We ran vdW-DF-cx on the (11-20) surface of TiRh (R-3m) (10.2 Å film) (remark: doubtful: it includes the strain energy of another functional's geometry) and found that its surface energy per unit area is 2.21 J m⁻².

When the (010) surface of titanium tantalum silicide TiTaSi₄ (Amm2, #38) (3.5 Å film) is calculated with DFT-LDA, the near-Fermi-level density of states (DOS, window half-width ≈ 0.2 eV) is 0.872 states/eV per atom.

We ran DFT (r2SCAN) on the (100) surface of hafnium titanium silicide HfTiSi₂ (Pmn2₁, #31) (5.5 Å film) (remark: doubtful: it includes the strain energy of another functional's geometry) and found that its surface energy per unit area is 1.96 J m⁻².

When the rock-salt yttrium bismuthide (001) surface (15.8 Å film) is calculated with DFT (PBE), the near-Fermi-level density of states (DOS, window half-width ≈ 0.2 eV) is 0.144 states/eV per atom.

When the (110) surface of HfSiTe4 (Cmc21) (7.6 Å film) is calculated with DFT (PBE), the electron affinity χ is 4.26 eV.

We ran DFT-LDA on the (112̄0) surface of zirconium vanadium carbide ZrVC₂ (R3̄m, #166) (4.7 Å film) and found that its near-Fermi-level density of states (DOS, window half-width ≈ 0.2 eV) is 0.535 states/eV per atom.

We ran rVV10 on a sheet of PbSnO2 (I-4m2) (1 layer) and found that its E_f is -1.23 eV/atom.

When the (100) surface of strontium palladium arsenide SrPd₂As₂ (P4/nmm, #129) (4.5 Å film) is calculated with DFT (PBE), the workfunction is 3.92 eV.

We ran DFT-LDA on FeNiB2 (Pmn21) and found that its E_f is -0.46 eV/atom.

We ran SCAN on a Bi dopant on a Ge site (Bi(Ge)) in GeSiO₄ (I4₁md, #109) (1 in 6) (remark: doubtful: it includes the strain energy of another functional's geometry) and found that its substitutional energy is 6.38 eV.

We ran HSE06@PBE on a sheet of Sb₄Se₃Te₃ (Cm, #8) (1 layer) and found that its computed Eg (direct) is 1.210 eV.

We ran DFT (PBE) on InGaS3 (Cm) and found that its minimum distance between any two atoms is 2.240 angstrom.

When the hafnium zirconium niobium nitride HfZrNbN₃ (I4mm, #107) is calculated with DFT (PBEsol), the near-Fermi-level density of states (DOS, window half-width ≈ 0.4 eV) is 0.347 states/eV per atom.

We ran WC on PbSiS₃ (R3c, #161) and found that its computed energy gap is 1.42 eV.

When the hafnium zirconium carbide HfZrC₂ (R3̄m, #166) is calculated with PET-OMat-S (machine-learned potential), the E_f is -0.96 eV/atom.

We ran DFT (r2SCAN) on the WGeSi (001) surface (Cmcm, #63) (7.0 Å film) (remark: doubtful: it includes the strain energy of another functional's geometry) and found that its surface energy per unit area is 2.05 J m⁻².